Computed values

[LAK] SnPb4SeTe4 (No. 160) (remark: doubtful): mean electron mass = 0.19 electron masses
[PBEsol] ferroelectric LN, +0.8% isotropic strain within the (10-10) plane (remark: doubtful): mean electron mass = 1.32 electron masses
[PBEsol] Pb3ZrTi2O9 (No. 65), external pressure of 8 GPa: mean electron mass = 0.66 electron masses
[LAK] ordered Sc0.75Al0.25N (No. 215): mean electron mass = 0.48 electron masses
[PBEsol] ordered Rb0.4K0.6Cl (No. 12): mean electron mass = 0.38 electron masses
[PBEsol] β-Si3N4 (P63/m), +1% biaxial strain in the (10-10) plane, other dimensions held: mean electron mass = 0.50 electron masses [experimental value: Si3N4 (amorphous): electron mass 0.5 m_e (film, approximate value)]
[PBEsol] Li2YInO4 (I-4m2): mean electron mass = 0.40 electron masses
[optB88-vdW] GaAl5P6 (No. 8) (remark: doubtful): mean electron mass = 0.34 electron masses
[r2SCAN] Mg2CdZnO4 (Pmm2): mean electron mass = 0.27 electron masses
[PBEsol] Ba8Sb4OH2 (No. 139), +1.2% isotropic strain within the (001) plane: mean electron mass = 0.17 electron masses
[PBE] LiNO3 (R-3c) (remark: doubtful): mean electron mass = 5.09 electron masses
[PBEsol] fluorite TiO2 (Fm-3m): mean electron mass = 0.66 electron masses [experimental value: TiO2 (anatase, I41/amd): electron mass 1 m_e (smallest effective mass, slightly oxygen-deficient)]